First-principles data

Q: What does DFT (r2SCAN) give for a Ga atom (bonded to 4 O; 3.29 Å from the defect) at interstitial H (charge -1; as H on metal; nearest metals Zn at 1.7 Å, Zn at 1.7 Å, Ga at 3.3 Å, Zn at 3.5 Å and In at 3.7 Å) in InGaZnO₄ (amorphous, low density, 5.53 g/cm³) (remark: such values missed their lab check; a learned potential made the glass; usually not the lowest form at this charge)?
A: The ⁷¹Ga C_Q is 17.9 MHz and the electric field gradient asymmetry parameter is 0.84.